Calculated properties

Calculations on diffusion of the Si self-interstitial along the coincidence interface of Si-terminated NiSi2(111) with N-terminated TiN(111) (periodic interface cell with 7:12 surface cells, 10.9° between the lattices, TiN strain -2.8% × -2.8%) with PBEsol (remark: the same calculation in r2SCAN missed its lab check; an idealized interface; the defect's lowest form includes an antisite, and might come apart) yield a migration barrier in the easiest direction minus the bulk's of 0.37 eV and a migration barrier in the easiest direction minus the bulk's, plus the segregation energy of -3.68 eV.